Computed values

orthorhombic InGa3As2Sb2 (space group Amm2, No. 38) by DFT-HSE06 (remark: doubtful: it includes the strain energy of another functional's geometry) => formation energy -0.29 eV/atom